Computed values

## AgBeO4V [I-4, tetragonal], Vac(Ag)^{0} defect, periodic cell with 35 atoms
PBEsol results
net spin moment of the cell: 1 μB
largest spin moment on one atom: 0.135 μB

## MoO6TiV2 [R3, rhombohedral], Nb(Ti) defect, 1/4 substitution
PBEsol results
remark: doubtful
net spin moment of the cell: 9 μB
largest spin moment on one atom: 1.523 μB

## CsKS [P4/nmm, tetragonal], V(Cs)^{0} defect, periodic cell with 24 atoms
r2SCAN+D3(BJ)-ATM results
net spin moment of the cell: 0.995 μB
largest spin moment on one atom: 0.136 μB

## sinoite (N2OSi2), substitutional vanadium impurity at the Si site, 1/16 substitution
r2SCAN results
net spin moment of the cell: 1 μB
largest spin moment on one atom: 0.792 μB

## NiO4W [P2/c, monoclinic], Se(O) defect (next to 1 Ni and 2 W), 1/16 substitution
WC results
remark: not the ground state
net spin moment of the cell: 8 μB
largest spin moment on one atom: 1.562 μB

## Al6C3N2 [R-3m, rhombohedral], Ir(Al) defect (next to 1 N), 1/24 substitution
LDA results
remark: doubtful
net spin moment of the cell: 0.252 μB
largest spin moment on one atom: 0.093 μB

## MgAuF5 [P-1], neutral Au-on-Mg antisite, 28-atom cell
r2SCAN results
net spin moment of the cell: 1 μB
largest spin moment on one atom: 0.551 μB

## LuO4V [C2/c, monoclinic], Na(V) defect, 1/4 substitution
r2SCAN+rVV10 results
net spin moment of the cell: 4 μB
largest spin moment on one atom: 0.781 μB

## Lu2Ge2O7 [C2/m], Cl substituting for O (site 3 of 3), 1 in 21
r2SCAN+D3(BJ)-ATM results
net spin moment of the cell: 1 μB
largest spin moment on one atom: 0.146 μB

## Ag2Bi2Cs3Rb [Pm, monoclinic], V(Bi)^{0} defect (site 2 of 2), periodic cell with 32 atoms
PBEsol results
remark: doubtful: the moment doesn't fit the electron count, so bands are partly filled on this k-mesh
net spin moment of the cell: 0.506 μB
largest spin moment on one atom: 0.027 μB

## GeN4SiZn2 [Pm, monoclinic], N(Zn)^{0} defect (4-fold site), periodic cell with 32 atoms
LDA results
net spin moment of the cell: 1 μB
largest spin moment on one atom: 0.558 μB

## VP2O7 [P1], Cl substituting for O (site 2 of 4), 1 in 28
r2SCAN results
net spin moment of the cell: 5 μB
largest spin moment on one atom: 1.415 μB